{"compound": "Sr2RuO5", "space_group": "Pnma", "method": "DFT (r2SCAN)", "electron m* (∥ a) [m0]": 6.6, "effective electron mass in the c direction [m0]": 14}